First-principles data

rock-salt SnSe [Fm-3m], -0.75% uniaxial strain along [001]
functional: GGA-PBE
energy relative to the unstrained cell: 0.608 meV/atom
uniaxial stress, positive in tension: -0.949 GPa

PbCdSSe [#160], +1% biaxial strain in the (11-20) plane
functional: GGA-PBEsol
energy relative to the unstrained cell: 1.264 meV/atom
mean in-plane stress, positive in tension: 0.935 GPa

FeNi2 [#139], +2.4% biaxial strain in the (001) plane
functional: EAM (force field)
energy relative to the unstrained cell: 7.312 meV/atom
mean in-plane stress, positive in tension: 4.288 GPa

Mn3Co3AsP2 [#189], +4.5% shear strain between [1-100] and [11-20]
functional: PW91
remark: doubtful: it includes the strain energy of another functional's geometry
energy relative to the unstrained cell: 6.389 meV/atom

Li4GeO4 [#2], +2% biaxial strain in the (001) plane
functional: PET-OMat-S (machine-learned potential)
energy relative to the unstrained cell: 3.512 meV/atom
mean in-plane stress, positive in tension: 2.601 GPa

ordered Ge1.5Si1.5N4 [#6], -2% biaxial strain in the (001) plane
functional: GGA-PBE
energy relative to the unstrained cell: 12.47 meV/atom
mean in-plane stress, positive in tension: -8.228 GPa

2H-SnS2 [P-3m1], +5.4% shear strain between [1-100] and [0001]
functional: r2SCAN+rVV10
energy relative to the unstrained cell: 1.629 meV/atom
shear stress: 0.382 GPa

Sn3SeTe2 [#139], +3.6% shear strain between [001] and [100]
functional: GGA-PBE
energy relative to the unstrained cell: 2.185 meV/atom
shear stress: 0.606 GPa

ordered Co2Hf0.5Zr0.5Si2 [#123], +3.6% uniaxial strain along [110]
functional: PET-OMat-S (machine-learned potential)
energy relative to the unstrained cell: 13.72 meV/atom
uniaxial stress, positive in tension: 8.528 GPa

3R-MoSSe [#160], +2% uniaxial strain along [11-20]
functional: PBE+D3(BJ)
energy relative to the unstrained cell: 4.013 meV/atom
uniaxial stress, positive in tension: 3.551 GPa

TiWO5 [#38], +4.5% uniaxial strain along [001], other dimensions held
functional: r²SCAN
energy relative to the unstrained cell: 20.47 meV/atom
uniaxial stress, positive in tension: 10.17 GPa

Mg2ZnO3 [I4/mmm], +1.5% biaxial strain in the (001) plane, other dimensions held
functional: LDA
energy relative to the unstrained cell: 5.085 meV/atom
mean in-plane stress, positive in tension: 5.562 GPa

ordered Si0.5Ge0.5 [#156], +1.5% uniaxial strain along [0001]
functional: SCAN
energy relative to the unstrained cell: 3.249 meV/atom
uniaxial stress, positive in tension: 2.910 GPa

ordered W0.5Mo0.5S0.5Te1.5 [#156], +2.4% shear strain between [11-20] and [0001]
functional: rVV10
energy relative to the unstrained cell: 0.668 meV/atom
shear stress: 0.361 GPa

t-Se, +0.5% biaxial strain in the (0001) plane
functional: vdW-DF-cx
energy relative to the unstrained cell: 0.133 meV/atom
mean in-plane stress, positive in tension: 0.162 GPa

Cd2ZnSeTe2 [Imm2], +2.25% shear strain between [010] and [001]
functional: Stillinger-Weber (force field)
energy relative to the unstrained cell: 1.363 meV/atom
shear stress: 0.651 GPa